{"compound": "CoSi2", "system": "open step along [11-2] on the (111) surface, fluorite structure, unreconstructed, terrace ending in a whole Si-Co-Si layer, one layer high, from the vicinal (375) surface with terraces 9.4 Å wide, lowest-energy edge termination in PBEsol at midway chemical potentials, whose least coordinated atom is Si with 5 neighbours, with 1 more Si atom per period than the crystal and its terraces would have, for the Co atom with 6 neighbours within 2.76 Å", "method": "DFT (PBEsol)", "outward displacement from the bulk site (normal to the vicinal surface) [Å]": -0.06, "mean change in its bond lengths from the bulk [%]": -1.6, "centre of its occupied d states (relative to the Fermi level) [eV]": -2.08}
{"compound": "nickel monoaluminide", "space_group": "Pm3̄m, no. 221", "system": "step running along the [001] direction on the (110) facet, single-height step on vicinal (320) with 10.1 Å wide terraces, no reconstruction, PBEsol lowest-energy edge at midpoint chemical potentials, minimum coordination number 8 at Al, 0.5 extra Al atoms per repeat unit with respect to the bulk and terraces, at the Al site with coordination number 8 within 2.98 Å", "method": "DFT (PBEsol)", "outward displacement from the bulk site (normal to the vicinal surface) [Å]": -0.04, "mean change in its bond lengths from the bulk [%]": -1.1}
{"compound": "nickel disilicide", "system": "close-packed ledge of type A, with a fourfold microfacet, on (111)-oriented surfaces, fluorite phase, monolayer step from vicinal (112), unreconstructed 8.8 Å terraces topped by an intact Si-Ni-Si triple layer, edge termination ranked second in stability by PBEsol at the middle of the chemical potential range, its most undercoordinated atom Si with 5 neighbors, 1 extra Si per repeat unit beyond bulk and terraces, values for the Si having 7 neighbors out to 2.80 Å", "method": "DFT (PBEsol)", "outward displacement from the bulk site (normal to the vicinal surface) [Å]": 0.01, "mean change in its bond lengths from the bulk [%]": -1.5}
{"compound": "ruthenium aluminide", "space_group": "Pm3̄m, no. 221", "system": "step along [011] on the Al-terminated (100) surface, unreconstructed, stoichiometric single-layer step, from vicinal (6 1̄ 1) with terrace width 12.6 Å, most stable edge termination in PBEsol at midpoint chemical potentials, its lowest-coordinated atom being 6-fold coordinated Al, for the 6-fold coordinated Al atom (3.09 Å cutoff)", "method": "DFT (PBEsol)", "outward displacement from the bulk site (normal to the vicinal surface) [Å]": -0.29, "mean change in its bond lengths from the bulk [%]": -1.5}
{"compound": "molybdenum", "space_group": "Im3̄m, no. 229", "system": "step edge parallel to [011̄] (vicinal tilt toward (111)) between (211) terraces, unreconstructed monolayer-high step modeled by a (533) vicinal slab with 14.4 Å terraces, at the Mo site having 10 neighbors within a radius of 3.25 Å", "method": "DFT (PBEsol)", "outward displacement from the bulk site (normal to the vicinal surface) [Å]": -0.06, "mean change in its bond lengths from the bulk [%]": -1.6, "centre of its occupied d states (relative to the Fermi level) [eV]": -2.53}
{"compound": "hafnium oxide", "space_group": "P2₁/c, no. 14", "system": "(001) face, baddeleyite structure, axes a < b < c, β = 100°, 15.6 Å slab, relaxed in the 1×1 cell, cut between atomic planes 0.21 Å apart, with O outermost on both sides, for the O atom 1.64 Å below the outermost atom", "method": "DFT (r2SCAN)", "outward displacement from the bulk site [Å]": -0.09, "lateral displacement from the bulk site [Å]": 0.24, "Bader charge [e]": -1.27, "shortest O-Hf distance [Å]": 1.946}
{"compound": "copper", "space_group": "Fm3̄m, no. 225", "system": "step running along the [001] direction on the (110) facet, unreconstructed monolayer-high step modeled by a (320) vicinal slab with 6.3 Å terraces, at the Cu site having 7 neighbors within a radius of 3.03 Å", "method": "DFT (PBEsol)", "outward displacement from the bulk site (normal to the vicinal surface) [Å]": -0.08, "mean change in its bond lengths from the bulk [%]": -1.8, "centre of its occupied d states (relative to the Fermi level) [eV]": -2.38}
{"compound": "ruthenium", "space_group": "P6₃/mmc, no. 194", "system": "step running along the [0001] direction on the (101̄0) facet, vicinal surface: (31̄2̄0), unreconstructed, step height: one layer, terrace width: 6.7 Å, terrace termination: short d12, edge termination: 2nd lowest PBEsol energy, min. CN: 5 (Ru), reported site: Ru with CN 8, r_cut = 3.15 Å", "method": "DFT (PBEsol)", "outward displacement from the bulk site (normal to the vicinal surface) [Å]": -0.12, "mean change in its bond lengths from the bulk [%]": -1.1, "centre of its occupied d states (relative to the Fermi level) [eV]": -2.64}